compound  theory  remark  result
CHCHCHCCH* → CHCCH* + C₂H₂* on Si-terminated TaSi₂(101̄2)  harmonic transition-state theory on r2SCAN+rVV10//rev-vdW-DF2  the same calculation in rev-vdW-DF2 missed its lab check on barriers  log10(k1/s⁻¹), forward step, T = 200 °C 2.6; log10(k1/s⁻¹), forward step, T = 300 °C 4.3; log10(k1/s⁻¹), forward step, T = 400 °C 5.5
dissociation of adsorbed BOH into adsorbed OH and B on Mo(321)  harmonic transition-state theory on RPBE//rev-vdW-DF2  -  log10(k1/s⁻¹), forward step, T = 200 °C 5.9; log10(k1/s⁻¹), forward step, T = 300 °C 7.1; log10(k1/s⁻¹), forward step, T = 400 °C 8.0; log10 of the backward rate constant in site⁻¹ s⁻¹ at 300 °C and unit coverages 3.8
dissociation of adsorbed CH₂CCH into adsorbed CHCCH and H on Cu(111)  harmonic transition-state theory on RPBE//rev-vdW-DF2  -  log10(k1/s⁻¹), forward step, T = 200 °C -1.0; log10(k1/s⁻¹), forward step, T = 300 °C 1.4; log10(k1/s⁻¹), forward step, T = 400 °C 3.1; log10 of the backward rate constant in site⁻¹ s⁻¹ at 300 °C and unit coverages 6.8
Langmuir–Hinshelwood step IrCl₃* + AlH₂* → AlH₂Cl* + IrCl₂* on Ir(111)  harmonic transition-state theory on RPBE//rev-vdW-DF2  a bond is so stretched that an adsorbate may be little more than its pieces; no saddle, as the path falls straight to the products  log10 k_fwd (s⁻¹ per site, unit coverages) at 200 °C 8.8; log10 k_fwd (s⁻¹ per site, unit coverages) at 300 °C 9.5; log10 k_fwd (s⁻¹ per site, unit coverages) at 400 °C 10.1; log10 of the backward rate constant in site⁻¹ s⁻¹ at 300 °C and unit coverages -5.8